Calculated properties

When a Zn atom (bonded to 4 O; 2.97 Å from the defect) at an O vacancy holding two H (charge +2; as one H on metal and a hydroxyl; the missing O was bonded to 2 In and 1 Ga; nearest metals Ga at 1.8 Å, In at 2.3 Å, In at 2.4 Å, Ga at 3.2 Å and In at 3.4 Å) in amorphous InGaZnO4 of low density (5.24 g/cm³) is calculated with HSE06 on r²SCAN geometries (remark: such values missed their lab check; a learned potential made the glass), the quadrupole coupling C_Q of ⁶⁷Zn is 20.0 MHz.